We ran r2SCAN+rVV10//rev-vdW-DF2 on SiH3N(CH3)2 adsorbed on Si-terminated Mo3Si(110) precovered with 3.0 CO per nm² (1.35 nm² cell) (remark: the same calculation in rev-vdW-DF2 missed its lab check on clean surfaces) and found that its chemisorption or physisorption energy (negative if bound) is -2.49 eV and its ΔΔE_ads vs. clean surface (positive = weaker binding) is -0.03 eV.
We ran rev-vdW-DF2 on HCOOH adsorbed on Ru(0001) precovered with 11.8 F per nm² (1.02 nm² cell) (remark: this method missed its lab check on clean surfaces) and found that its chemisorption or physisorption energy (negative if bound) is -1.35 eV and its ΔΔE_ads vs. clean surface (positive = weaker binding) is -0.51 eV.